Calculated properties

* an S vacancy with added NH near the interface of amorphous HfO2 on monolayer WS2, 1.5 Å into the monolayer WS2 from interface 1: HSE06+D3(BJ) (remark: one site in one model; shallow levels aren't counted; the passivant doesn't stay bonded at the defect; includes a wider rearrangement of the stack) most stable charge state for EF at the valence band maximum of monolayer WS2 1 e, net charge of the most stable defect state when the Fermi level is aligned with the CBM of the WS2 monolayer 0.00 e
* clean Cu(110) surface, C atom (in C6H5CoO; bonded to H, 2 C and Co, and to Cu of the surface; one of 2 alike) of the adsorbed product of the step CoCp(CO)2 → Co(C5H5)(CO)* + CO*, adsorption density 0.93 nm⁻²: r2SCAN+rVV10 (remark: the product may have lower forms) r(C-H) 1.09 angstrom, smallest bonded C–C distance 1.42 angstrom, longest C–C bond length 1.45 angstrom, r(C-Co) 2.17 angstrom, r(C_ads–Cu_surf) 2.25 angstrom, z − z(top heavy atom of the adsorbate-free surface) 2.2 angstrom
* stack of α-In2Se3 (fourfold side up), α-In2Se3 (fourfold side down) and α-In2Se3 (fourfold side down) (bottom to top) in AcBbA CaAbC BcCaB stacking, site letters run upward through the stack, cations lowercase and anions uppercase: DFT (LDA) (remark: not checked against measurements; rough, as the gap is nearly or fully closed; a negative gap means that bands overlap) calculated bandgap energy -0.1 eV
* amorphous 1:4:1 indium-gallium-zinc oxide, In atom (bonded to 6 O at 2.10 to 2.20 Å), defect-free quenched configuration #3: HSE06 on r2SCAN geometries (remark: such values missed their lab check, which had only other elements; a learned potential made the glass) ¹¹⁵In C_Q 93 MHz
* diamond cubic Si (Fd-3m), Se on Si's site next to interstitial F, in its lowest form at each charge: DFT-HSE06 (remark: it may have changed its form; a charge isn't stable at this strain) formation energy shift for q = 0 under -2% in-plane biaxial strain on (001), energetically preferred orientation 134 meV, formation energy shift for q = 0 under +2% in-plane biaxial strain on (001), energetically preferred orientation -340 meV, change in defect formation energy at +1% strain under uniaxial stress along [110] for charge state 0, most favorable orientation -128 meV
* the second intermediate in the aqueous cleavage of the Si-N bond of SiF3-NHCH3 (a cluster model of SiCN) by F⁻, 3 further explicit waters, etchant at 1 mol/L, associative path; at this point: adduct: ωB97M-V/SMD//B3LYP-D4 Wiberg bond index (WBI) for the Si-N bond to the departing group 0.60, q_IAO(central Si) 1.94 e, partial charge on the leaving nitrogen from intrinsic atomic orbital analysis -0.82 e, Si-O Wiberg bond order (new bond) 0.35
* the aqueous cleavage of the Si-Si bond of Si(OH)F-Si on an edge of a ten-atom cage cut from silicon and capped with H, as on a (100) face (a cluster model of silicon) by water (helped by NH3), 3 further explicit waters, etchant at 1 mol/L, associative path: r2SCAN-D4/SMD//B3LYP-D4 (remark: this method missed its lab check) free energy of activation ΔG_act (25 °C, max. rise from reactants or any prior minimum) 43.9 kJ/mol, log10 of the Eyring rate constant per bond (s⁻¹) at 25 °C and 1 M etchant 5.1
* rutile SnO2 (P42/mnm), Zn on Sn's site, net spin 3 μB at charge +1 and 2 μB at charge 0: HSE06 + one-dimensional multiphonon theory (remark: the same atoms are lower as another defect; the carrier changes its orbital on the way; from an extrapolated curve; other routes probably dominate; such values missed their lab check badly, and real capture can be far faster) direct non-radiative multiphonon capture cross-section for electrons at 300 K, defect initially in charge state +1 2.3e-20 cm², direct non-radiative multiphonon capture cross-section for electrons at 150 K, defect initially in charge state +1 3.2e-21 cm², direct non-radiative multiphonon capture cross-section for electrons at 450 K, defect initially in charge state +1 1.5e-19 cm², direct multiphonon rate coefficient for electron capture at T = 300 K into the defect with initial charge q = +1 5.7e-13 cm³/s, Ea of the electron capture cross section around 300 K, defect initially in charge state +1 0.11 eV
* hydrogenated amorphous silicon (a-Si:H) containing 10% hydrogen (H12Si108 supercell), reaction Si-H + H2S → Si-SH + H2 of one molecule with one Si-H bond, at one 1.5 Å bond picked for a low product, with the attacked Si bonded to 1 H and 3 Si, and the leaving H to 1 Si, before the molecule comes: r2SCAN+rVV10 (remark: a learned potential made the glass) net Bader charge of the silicon atom under attack 0.71 e, q_Bader(leaving H) -0.63 e
* aq. H2O2 oxidation of In(OH)2(H2O)-AsH2 (In-As bond, InAs cluster model), 6 more waters included explicitly, 1 mol dm⁻³ etchant, oxidation proceeds stepwise: ωB97M-V/SMD//B3LYP-D4 (remark: this method missed its lab check; probably too high, as this functional overestimates saddles with a long O-O bond; includes the metal's uptake of water; the metal may hold too few waters) electronic energy of the second transition state relative to the separated reactants, As-O forms, In-As breaks, O-O breaks and H transfer 28.0 kJ/mol
* rhombohedral AlLaO3 (R-3c), Ca_La, q = -1: DFT-r2SCAN (remark: such values missed their lab check) mean initial-state O 1s binding energy shift of 3 atoms at 2.5 Å from the defect centre, relative to the pristine crystal -0.29 eV, mean initial-state O 1s binding energy shift of 6 atoms at 2.7 Å from the defect centre, relative to the pristine crystal -0.22 eV, mean initial-state O 1s binding energy shift of 3 atoms at 2.9 Å from the defect centre, relative to the pristine crystal -0.18 eV
* bixbyite In2O3, Se_O, total magnetic moment 1 μB for q = +1 and 0 μB for q = 0: DFT-HSE06 (remark: one charge is never the lowest (negative U); the host also self-traps holes; from an extrapolated curve; such barriers missed their lab check, and real ones can be far lower) classical hole capture barrier at charge 0 from the configuration coordinate diagram 0.11 eV
* (110)-oriented NiF2 surface, ligand transfer F* + AlCl(CH3)2 → Cl* + AlF(CH3)2, which hands Cl to a top Ni atom (originally bonded to 5 F), lateral cell area of 1.20 nm²: RPBE//r2SCAN+rVV10 (remark: not checked against measurements; the ligand ends on another atom) energy change of reaction, separated reactants to products after desorption -0.47 eV
* clean Mo(110) surface, band of the bend of OH bonded to three Mo (the lower in wavenumber of 2 such; one mode per cell) at the reacting site after the step H2O → OH* + H* (H2O dissociates at a bond to H), lateral cell size 1.1 nm²: r2SCAN+rVV10 (remark: not checked against measurements; the product may have lower forms) IR intensity per cell with the field normal to the surface 0.4 km/mol
* amorphous In-Ga-Zn oxide (In:Ga:Zn = 2:3:1), O atom (of those within 4 Å) whose 1s level changes most at an O vacancy holding one H (charge -1; with two electrons trapped on metals): LAK on r2SCAN geometries (remark: such values missed their lab check; a learned potential made the glass; some sites may ionize in a larger cell; some sites aren't minima in HSE06; some sites include a lasting rearrangement of the glass; most sites are probably less stable than at charge +1) unsigned ¹⁷O QCC (C_Q), avg. of 30 sites 3.79 MHz, smallest absolute ¹⁷O NQCC (C_Q) of 30 oxygen sites 2.11 MHz, upper end of the range of ¹⁷O C_Q magnitudes across 30 sites 6.62 MHz, 1σ variation over 30 sites in the unsigned ¹⁷O NMR quadrupolar coupling C_Q 1.24 MHz, ¹⁷O NMR quadrupolar coupling magnitude abs(C_Q), averaged over the 4 sites with 2 O–In and 1 O–Ga bonds each 4.77 MHz, ¹⁷O NMR quadrupolar coupling magnitude abs(C_Q), averaged over the 3 sites with 2 O–In and 2 O–Ga bonds each 2.70 MHz
* Al(N(CH3)2)3 adsorbed on Al-terminated RuAl(100) precovered with 1.9 Me-amd per nm², 1.61 nm² cell, Me-amd: N,N'-dimethylacetamidinate: r2SCAN+rVV10//rev-vdW-DF2 (remark: the same calculation in rev-vdW-DF2 missed its lab check on clean surfaces) surface binding energy of the adsorbate, Eb (negative if bound) -2.83 eV, shift in adsorption energy vs. the clean surface (positive if weaker) 0.29 eV
* IrO2 (P42/mnm), Ag_i: DFT-r2SCAN (remark: not checked against measurements) solution energy of Ag relative to bulk Ag 5.77 eV
* HfSiO4 (I41/amd), Co_Hf, charge -1, spin 2, about C2v symmetry, nucleus: O with 1 Si at 1.63 Å, 1 Co at 2.03 Å and 1 Hf at 2.23 Å, 2.03 Å from the atom with the most spin, mean of 2 alike: DFT-HSE06 ¹⁷O A-tensor eigenvalue of smallest magnitude -12.5 MHz, intermediate-magnitude principal value of the ¹⁷O hyperfine tensor -16.0 MHz, principal component of A(¹⁷O) with the largest absolute value -22.4 MHz, core correction A1c to the ¹⁷O Fermi-contact hyperfine coupling 2.79 MHz
* clean Ru(0001) surface, band of the in-plane vibration of H bonded to three Ru (mixed with the up-and-down vibration of H bonded to three Ru; the higher in wavenumber of 2 such; one mode per cell) at the reacting site after the step BH3 → BH2* + H*, lateral cell size 1.0 nm²: rev-vdW-DF2 (remark: not checked against measurements; the product may have lower forms) IR intensity per cell with the field normal to the surface 0.2 km/mol
* the second transition state in the aqueous cleavage of the Si-Si bond of SiH(OH)-Si on an edge of a ten-atom cage cut from silicon and capped with H, as on a (100) face (a cluster model of silicon) by NH2O⁻, 3 further explicit waters, etchant at 1 mol/L, associative path; at this point: Si-Si breaks: ωB97M-V/SMD//B3LYP-D4 Si–Si(leaving group) Wiberg bond index 0.10, q_IAO(central Si) 1.20 e, partial charge on the leaving silicon from intrinsic atomic orbital analysis -0.41 e
* monoclinic HfO2, Si_Hf-V_O, oxygen site having 3 hafnium neighbours, mean distance 2.08 Å, excess of spin-up over spin-down worth 1 μB at charge +1 and 0 μB at charge 0, charge +1 relaxed to a metastable form: HISS (remark: one charge is never the lowest (negative U); the host also self-traps holes; such barriers missed their lab check, and real ones can be far lower) classical hole capture barrier at charge 0 from the configuration coordinate diagram 1.23 eV, Marcus barrier for hole capture in charge state 0 0.92 eV
* (Sr, Ta)-codoped t-HfO2 (P42/nmc) with dopants on 3.12% and 6.25% of cation sites, respectively, zero external stress, random alloy modelled by one Hf29Ta2SrO64 SQS: DFT (LDA) (remark: the same calculation in r2SCAN+rVV10 missed its lab check; the tetragonal cell is distorted, and is tetragonal only on average) ΔE relative to the polar Pca2_1 phase 40.9 meV per formula unit
* amorphous 3:1:1 indium-gallium-zinc oxide, O atom (bonded to 3 In and 1 Zn; 3.31 Å from the defect) at interstitial H (charge -1; as H on metal; nearest metals Ga at 1.8 Å, In at 1.9 Å, Zn at 3.0 Å, In at 3.4 Å and In at 3.4 Å): DFT-r2SCAN (remark: such values missed their lab check; a learned potential made the glass; usually not the lowest form at this charge) electric quadrupole coupling constant C_Q of the O-17 nucleus -1.99 MHz, asymmetry parameter η of the electric field gradient tensor 0.13
* aqueous oxidation of the Si-B bond of SiH2(OH)-BH3⁻ (a cluster model of boron-doped silicon) by ClO⁻, 3 additional explicit water molecules, 1 M etchant, single-step oxidation: r2SCAN-D4/SMD//B3LYP-D4 (remark: this method missed its lab check; the change with temperature is unreliable; continuum solvation is poor at so high a charge; only the oxidant's O transfer was searched, and its Cl transfer may be much faster) log10 of the Eyring rate constant per bond (s⁻¹) at 80 °C and 1 M etchant 3.7